DFT results

With hybrid DFT (HSE06), we obtain for Zr$_2$Te$_3$SeCl$_4$ (space group Cm, #8) a lowest optical phonon at the zone centre (negative if imaginary) of 54.54 cm⁻¹.
Calculations on PbZn$_3$STe$_3$ (space group R3m, #160) with DFT (r2SCAN) yield a density of 5.724 g/cm³, a mean distance to the nearest neighbour of 2.597 Å, a lattice constant a of 4.228 Å, a lattice constant c of 45.99 Å and a mean distance from the Pb site to its 4 nearest neighbours of 3.123 Å.
With rev-vdW-DF2, we obtain for CsRbCd2P2 (space group P4mm) (-0.8% biaxial strain in the (001) plane) an energy relative to the unstrained cell of 0.699 meV/atom and a mean in-plane stress, positive in tension of -0.491 GPa.
Calculations on the indium nitride In$_5$N$_4$ (space group R$\bar{3}$m, #166) (at the lattice parameters of Sc$_5$N$_4$) with DFT (r2SCAN) yield a computed band gap of 0.00 eV.
With HISS, we obtain for the gadolinium scandium oxide Gd$_3$ScO (space group Pm$\bar{3}$m, #221) (external pressure of 6 GPa) (remark: not the ground state) a computed band gap of 0.00 eV.
Calculations on W$_2$TiSiC$_4$ (space group P3m1, #156) ((0001)-plane biaxial strain: -1%) with hybrid DFT (HSE06) (remark: without LO-TO splitting) yield a top optical phonon of 788 cm⁻¹.
Calculations on rhombohedral LaGaO$_3$ (ε_[1$\bar{1}$00] = +3.6%, uniaxial) with DFT (r2SCAN) yield a lattice constant c of 13.27 Å, a density of 7.119 g/cm³, a mean distance to the nearest neighbour of 2.064 Å, a shortest distance from La to its first shell of neighbours of 2.425 Å, a longest distance from La to its first shell of neighbours of 2.447 Å and a mean transverse strain of -0.994 %. Experiment gives unstrained LaGaO3 (high-temperature, LaAlO3 type, R-3c) a = 5.579, c = 13.54 Å (high-temperature phase, hexagonal axes). Experiment gives unstrained LaGaO3 (perovskite, Pnma) a density of 7.208 g/cm³ (from unit-cell volume).
Calculations on Ba4SeS2Te (space group Pmmm) with PET-MAD-S 1.6 (machine-learned potential) (remark: without LO-TO splitting) yield a top optical phonon of 201 cm⁻¹.
With MACE-MPA-0 (machine-learned potential), we obtain for Bi$_2$Sb$_4$O$_8$Te (space group P$\bar{1}$, #2) a shear modulus (Hill average) of 10.83 GPa, a Young's modulus (Hill average) of 24.66 GPa, a Poisson's ratio (Hill average) of 0.138, a longitudinal speed of sound in a polycrystal of 2.134 km/s, a transverse speed of sound in a polycrystal of 1.383 km/s and an elastic Debye temperature of 159.6 K.
With r2SCAN+SOC, we obtain for ScAl4Sb5 (space group I-4) an energy of formation of -0.31 eV per atom.
Calculations on the rubidium lithium thorium oxide Rb$_2$Li$_2$ThO$_4$ (space group C2/m, #12) with DFT (PBEsol) yield a mean electron mass of 0.50 electron masses.
With DFT (r2SCAN), we obtain for Sc$_2$ZnGeN$_4$ (space group I$\bar{4}$, #82) (remark: without LO-TO splitting) a top optical phonon of 700 cm⁻¹.